- aqueous species Zn(H$_2$O)$_6$²⁺, octahedral, spin multiplicity 1: B3LYP-D4/C-PCM with 12 explicit outer waters average Zn–O$_w$ bond distance 2.146 Å, average number of HBs donated to the outer solvating waters 11.7, average number of hydrogen bonds accepted from outer-sphere water molecules 4.7